compound; space group; case; theory; remark; result
cubic Laves phase HoIr2; -; (100)-oriented surface, outermost layer a half layer of Ho, subsurface 2 Ir; r2SCAN meta-GGA; -; mean tensile surface stress (τ11 + τ22)/2 1.9 N/m
ordered Hg0.4Cd0.6Se0.2S0.8; I-4m2; (1110)-oriented surface, outermost layer Hg2Cd3SeS4, subsurface Hg2Cd3SeS4; r²SCAN+rVV10; -; mean tensile surface stress (τ11 + τ22)/2 0.2 N/m
Ac3Si2S8I; C2/c; vacant Si site (VSi), in the growth that favours it most; r²SCAN+rVV10 with HSE06 band edges; further charges may be stable; "formation energy at the VBM for charge state +4 -0.43 eV; formation energy at the VBM for charge state +3 -0.10 eV; formation energy at the VBM for charge state +2 -0.33 eV; formation energy at the VBM for charge state +1 1.16 eV; formation energy at the VBM for charge state 0 2.63 eV; formation energy at the VBM for charge state -1 4.74 eV"
diamond cubic Si; Fd-3m; Bi on Si's site next to Ge on Si's site; r2SCAN meta-GGA; -; binding energy (energy released on pairing) for Bi_Si^{•} + Ge_Si^{×} -> (Bi_Si–Ge_Si)^{•} 0.03 eV
BaBi2F8; C2/m; (001)-oriented surface, outermost layer BaF2, subsurface F, from the bulk band edges; HSE06 hybrid DFT; -; E_vac − E_CBM 1.3 eV
Ba2GaGeN; P2_1/m; K incorporated on the Ba sublattice (KBa), site 2e at 0.19 0.25 0.38; r²SCAN+rVV10 with HSE06 band edges; -; "(0/-1) CTL above the VBM 0.01 eV; (0/-1) CTL below the CBM 0.38 eV"
Sn5S6; C2/m; (10-1)-oriented surface, outermost layer Sn5S6, subsurface Sn5S6; r²SCAN+rVV10; -; Sn surface-atom displacement along the outward normal, referenced to the slab center -0.05 Å
Sr2RuIrO6; R-3; (0001)-oriented surface, outermost layer Ir, subsurface SrO3 and, on the other side, outermost layer SrO3, subsurface Ru; r2SCAN meta-GGA; -; "mean surface energy γ 1.35 J/m^2; average isotropic surface stress (positive = tensile) -0.9 N/m"
barium arsenate; R-3m; (01-12)-oriented surface, outermost layer O, subsurface Ba, from the bulk band edges; HSE06 hybrid DFT; -; E_vac − E_CBM 0.7 eV
La3Y2Mg3; Immm; (013)-oriented surface, outermost layer a half layer of Mg, subsurface Mg and Y; r2SCAN meta-GGA; -; work function 3.0 eV
phospham; P2_12_12_1; (100)-oriented surface, outermost layer H (out of NH), subsurface N, N (out of NH) and P, from the bulk band edges; HSE06 hybrid DFT; -; E_vac − E_VBM 5.5 eV
CaCu5-type LaCu5; -; (10-11)-oriented surface, outermost layer a half layer of Cu, subsurface Cu and LaCu2; r2SCAN meta-GGA; -; mean tensile surface stress (τ11 + τ22)/2 1.4 N/m
Sr3Sn5S12; Ia-3d; -; r²SCAN+rVV10; -; enthalpy of formation -1.1 eV/atom
cubic scandium oxide; Ia-3; F–F defect pair (FO–FO); r2SCAN meta-GGA; -; "(+2/0) CTL above the VBM 4.22 eV; (0/-1) CTL above the VBM 4.49 eV; (-1/-2) CTL above the VBM 4.79 eV"
PrRu4Sb12; Im-3; (211)-oriented surface, outermost layer Sb, subsurface PrRu2; r2SCAN meta-GGA; -; work function 4.1 eV
Ca2BiF; P2_1/c; C incorporated on the Bi sublattice (CBi); r²SCAN+rVV10 with HSE06 band edges; further charges may be stable; full width at half maximum of the emission band at 300 K for electron capture at charge 0 0.35 eV